Computed values

Calculations on the arsenic vacancy with an added fluorine atom near the interface of Al₂O₃ deposited on cation-terminated In₀.₅Ga₀.₅As(001) (d = 4.9 Å into In₀.₅Ga₀.₅As, measured from interface 1 (Al₂O₃ on the upper, cation-terminated (001) face of In₀.₅Ga₀.₅As)) with DFT (r2SCAN) (remark: one site in one model; includes a wider rearrangement of the stack; not checked against measurements) yield a binding energy of F relative to an interstitial F 6.6 Å into the In₀.₅Ga₀.₅As, E_F at the VBM of In₀.₅Ga₀.₅As (positive = bound) of 1.94 eV, a ΔE_b (positive if bound) with respect to F_i 6.6 Å deep in the In₀.₅Ga₀.₅As, E_F at midgap(In₀.₅Ga₀.₅As) of 1.75 eV and an E_b (positive = bound) vs. F_i at 6.6 Å depth in In₀.₅Ga₀.₅As, E_F = E_CBM of In₀.₅Ga₀.₅As of 1.62 eV.